DFT results

[DFT (r2SCAN)] MgO, Rh incorporated on the Mg sublattice (Rh_{Mg}), charge-state-specific ground-state geometry (remark: not checked against measurements): elastic dipole P at charge +1, Fermi level at the valence band maximum, with Pij = P δij (positive for expansion of the host) = 1.2 eV
[hybrid DFT (HSE06)] cubic BAs, Fe incorporated on the B sublattice (Fe_{B}), charge-state-specific ground-state geometry (remark: the spin is unsure; not checked against measurements): isotropic elastic dipole in charge state 0 (positive for lattice expansion) = 14.3 eV